DFT results

ScNiF₆ in R3̄ (under 6 GPa) was studied in optB86b-vdW, where its electronic DOS in a window of about ±0.2 eV centered on the Fermi energy equals 0.584 states/eV per atom, its spin polarization ratio near the Fermi energy equals 100 % and its largest atomic spin magnetic moment equals 0.796 μB.

Within r²SCAN+D3(BJ)-ATM+SOC, HfZrB₄ in Immm (cell parameters taken from HfTaB₄) is found to have an electronic DOS in a window of about ±0.2 eV centered on the Fermi energy of 0.095 states/eV per atom.